Na2AuAs [Cmcm] / r2SCAN meta-GGA / modulus of rigidity: 17.7 GPa / E: 45.2 GPa / ν: 0.28 / volumetric mass density: 5.88 g cm⁻³ / incompressibility K: 33.0 GPa / universal anisotropy: 1.7
AgMgPO4 [P-1] / r2SCAN meta-GGA / modulus of rigidity: 36.4 GPa / E: 92.7 GPa / ν: 0.27 / volumetric mass density: 4.64 g cm⁻³ / incompressibility K: 48.3 GPa / universal anisotropy: 2.8
Hg3(SO4)2(OH)2·H2O [C2/c] / r²SCAN+rVV10 / modulus of rigidity: 17.5 GPa / E: 47.1 GPa / ν: 0.34 / volumetric mass density: 6.30 g cm⁻³ / incompressibility K: 47.9 GPa / universal anisotropy: 0.99; vs measured: Hg(OH)2(HgSO4)2(H2O) (monoclinic): density = 6.17 g/cm³ (from X-ray cell)
AlAsO3 [R-3] / r²SCAN+rVV10 / modulus of rigidity: 37.5 GPa / E: 92.3 GPa / ν: 0.23 / volumetric mass density: 4.04 g cm⁻³ / incompressibility K: 28.5 GPa / universal anisotropy: 14